Computed values

compound & symmetry & system & theory & lowest optical phonon at the zone centre (negative if imaginary) [cm⁻¹] & mean lattice thermal conductivity at 300 K [W/(m K)] & lattice thermal conductivity across the c axis at 300 K [W/(m K)] & mean lattice thermal conductivity at 300 K with a single isotope of each element [W/(m K)] \\
\hline
Al5P3As2 & R3m & +2.4% biaxial strain in the (0001) plane & DFT-PBEsol & 55.92 & 39.43 & 46.89 & 39.43 \\